formula & system & theory & remark & result \\
\hline
decomposition of SiCl4* to SiCl3* + Cl* over silicon-terminated TaSi2(10-12) with preadsorbed bromine (6.5 atoms/nm²) & slab area 1.53 × 10⁻¹⁴ cm² per cell & optB88-vdW//rev-vdW-DF2 & the same calculation in rev-vdW-DF2 missed its lab check on clean surfaces' barriers; the barrier may be too high, as the path starts above the reactants' lowest state; the layer rearranges into a higher form than its reference, and a lower one may exist; DFT didn't follow the whole path & activation energy from the adsorbed reactant 2.23 eV; apparent activation energy relative to the gas-phase reactant 1.73 eV; ΔETS relative to the clean surface (gas-phase reference for both) 1.71 eV \\
amorphous InGaZnO_x (In/Ga/Zn molar ratio 10/1/1) & O atom (neighbours In at 2.15 Å (which has 5 O), In at 2.15 Å (5 O), In at 2.16 Å (5 O), In at 2.26 Å (6 O)), quenched sample no. 5, free of defects & r2SCAN ΔSCF & not checked against measurements; a learned potential made the glass & O 1s core-level shift (CLS) from the mean O binding energy in the pristine film 0.26 eV \\